LaRh3PtB [P6/mmm] was studied in r²SCAN, where its n(Pt 5d) per atom summed over filled states equals 8.9, its mean energy of the filled platinum 5d states measured from the Fermi level equals -2.90 eV, its n(B 2p) per atom summed over filled states equals 2.3 and its mean energy of the filled boron 2p states measured from the Fermi level equals -4.27 eV.